Simulation summary

Formula, Space group, Case, Functional, Remark, Result
the reaction I2* → 2 I* on Al-terminated Ni2Al3(10-11), -, -, harmonic transition-state theory on r²SCAN+rVV10//rev-vdW-DF2, "the same calculation in rev-vdW-DF2 missed its lab check on barriers; no saddle, as the path falls straight to the products; a reactant or product has no intact minimum", log10 of the reverse reaction rate per site in s⁻¹ at unit coverages and 300 °C -14.0
H-covered Ge(001)-2×1, -, "reaction SiH3CH3(g) + H* → SiH2CH3* + H2(g) (exchange with a surface group; the two bonds swap partners) at a surface Ge atom, 2.56 nm² surface cell", r²SCAN+rVV10, -, Si-Ge bond length of the newly formed bond in the product 2.38 Å
reaction Al(CH3)(Cp)* → Al(Cp)* + CH3* on Al/Ru-terminated RuAl(110), -, -, r²SCAN+rVV10//rev-vdW-DF2, "the same calculation in rev-vdW-DF2 missed its lab check; an adsorbate's ring lies on the surface, and has nearly left its metal; the slab's lower magnetic state isn't used", "intrinsic activation energy of the surface step, from the adsorbed reactant 0.54 eV"
ordered In0.5Al0.5P, #115, substitutional Cr impurity at the In site, r²SCAN with HSE06 band edges, a charge may not be stable; this method missed its lab check, lowest stable net charge -2 e
Mo, Im-3m, "W-F pair (W on Mo's site and F off-centre on a vacant Mo site), 108-site supercell, 3.44 Å apart, on lattice sites 2.73 Å apart, sharing no host neighbours, F beside 5 Mo", PBEsol on rescaled r²SCAN geometries, the same calculation in r2SCAN missed its lab check on indium's pairs in Cu and Ag; may include binding to the vacancy beside F, binding energy of the complex (positive if association is favoured) -0.043 eV
In-Zn-O in the amorphous phase (In:Zn at. ratio 5:1), -, "O atom (neighbours In at 2.10 Å (which has 5 O), In at 2.17 Å (5 O), In at 2.27 Å (6 O), In at 2.34 Å (5 O); 2.79 Å from the defect) at an O vacancy with one H 3.6 Å away (charge 0; as H on metal; the missing O was bonded to 4 In; the metals nearest to the vacant site are In at 2.0 Å, In at 2.2 Å, In at 2.4 Å, In at 2.5 Å and In at 3.5 Å)", r2SCAN, not checked against measurements; a learned potential made the glass; it may ionize in a larger cell; this form is never the stable one in HSE06, isotropic ¹⁷O hyperfine constant a_iso -38.0 MHz; principal value of A(¹⁷O) with the smallest magnitude -31.2 MHz; principal ¹⁷O HFCC (middle in magnitude) -31.6 MHz; largest-magnitude principal value of the ¹⁷O hyperfine tensor -51.1 MHz
interstitial O atom near the interface of an Al2O3 layer on Si(001), -, "1.9 Å into the Si from interface 2, lower (001) face of Si against Al2O3, bonded to 2 Si at charge 0 and to 2 Si at charge -2", HISS, one site in one model; shallow levels aren't counted; its rebonding leaves an atom further out short of a bond; its depth differs with its charge, "stable defect charge at E_F − E_V = 0, with E_V that of Si 0.00 e; equilibrium defect charge for the Fermi level at E_C of Si -1 e"
diffusion of the interstitial H along the coincidence interface of tetragonal MoSi2(110) with β-Si3N4(0001), -, "3:1 coincidence cell, rotation angle 29.9°, Si3N4 strained by 3.1% and 2.8%", PBEsol, the same calculation in r2SCAN missed its lab check; an idealized interface; some host atoms leave their sites in the lowest form, segregation energy referenced to the identical defect in bulk MoSi2 (negative values favor segregation) -1.79 eV
bare MgO(100), -, "surface O atom (bonded to 5 Mg, and to Ti of the adsorbate; 0.2 Å above the adsorbate-free surface's top heavy atom) beside intact adsorbed Ti(OiPr)4, coverage 0.57 per nm²", PBEsol ΔSCF on r²SCAN+rVV10 geometries, "its lab check passed, but had no case like this", "E_B(O 1s) (adsorbate-free surface E_vac = 0, calibrated to one experimental line) 535.31 eV; binding energy offset of the oxygen 1s photoemission peak from the substrate's own peak 1.27 eV"
wurtzite gallium nitride, -, "Au interstitial, charge +2, spin 1/2, about Cs symmetry, nucleus: Ga with 4 N at 1.90 to 2.01 Å and 1 Ga at 2.73 Å, 5.69 Å from the atom with the most spin", r²SCAN on HSE06 geometries, "the sign means little, as η is near 1", ⁶⁹Ga quadrupolar coupling constant C_Q -30.5 MHz
B3 aluminum arsenide, -, "C–H defect pair (C_As–H_i), charge -2, C2v symmetry, local vibrational mode: the 3rd highest of 14, a bend or wag of H across its bonds to Al and Al", HSE06 at r²SCAN's lattice, -, "harmonic vibrational frequency (64-site supercell, single k-point) 807 cm⁻¹"
In-Ga-O in the amorphous phase (In:Ga at. ratio 1:5), -, "O atom (neighbours Ga at 1.86 Å (which has 4 O), Ga at 1.88 Å (5 O), Ga at 2.10 Å (5 O)), quenched sample no. 2, free of defects, convolved with a 1 eV broadening function, energies calibrated on the observed peak of ZnO", r²SCAN with a full core hole, such values missed their lab check; a learned potential made the glass, "onset energy of the oxygen K-edge NEXAFS spectrum at the 0.25 Mb level 532.46 eV; center of gravity of the O K-edge absorption from 528 to 548 eV 538.99 eV; X-ray absorption peak energy E_p (O K edge, 1st of 3 peaks) 534.5 eV; position of the 2nd of 3 oxygen K-edge absorption peaks 538.5 eV; E_peak (O K-edge absorption, peak 3 of 3) 546.3 eV"
interstitial O atom near the interface of a SiO2 layer on Si(110), -, "0.3 Å into the amorphous SiO2 from interface 1, bonded to 2 Si at charge 0, Fermi level at the VBM of Si, against O2 molecules", r2SCAN, one site in one model; the defect moves or rebonds away from this site; not checked against measurements, formation energy (q = 0) -3.54 eV
"La2O3(0001) (hexagonal), starting from the bare surface, with 0.8 O per square nanometre exchanged for 2 Cl apiece", -, 1.20 nm² surface cell, HSE06//r²SCAN+rVV10, -, valence band maximum of the slab's upper half relative to vacuum -6.94 eV; CBM of the slab's upper half vs. vacuum -1.72 eV
In-Ga-O in the amorphous phase (In:Ga at. ratio 2:1), -, "In atom (bonded to 6 O at 2.07 to 2.47 Å), sample 7, generated by quenching, no defect introduced", HSE06 on r²SCAN geometries, "such values missed their lab check, which had only other elements; a learned potential made the glass; the sign means little, as η is near 1", C_Q (e²qQ/h) of ¹¹⁵In 260 MHz
CaF2, Fm-3m, "O on F's site, net spin 0 μB at charge +1 and 1 μB at charge 0", HISS, -, generalised configuration coordinate offset ΔQ between the +1 and 0 charge states 5.80 amu^½ Å; maximum atomic displacement between charge states +1 and 0 0.99 Å